Formula & Space group & Method & Result \\
\hline
TlGaI4 & P21/c & HSE06 hybrid DFT & calculated minimum direct energy gap 3.46 eV; calculated fundamental gap including spin–orbit effects 3.17 eV; calculated minimum direct band gap with spin-orbit coupling 3.27 eV \\
Hg3MnBr8 & R-3m & r²SCAN+U+rVV10 & in-plane electron mass 0.30 m0; electron DOS effective mass 0.29 m0; effective DOS Nc (T = 300 K) 3.9e+18 cm⁻³; gap to the next-higher conduction band in the same spin channel 0.16 eV; hole effective mass mp* 2.6 m0; density of states effective mass of holes 3.7 m0 \\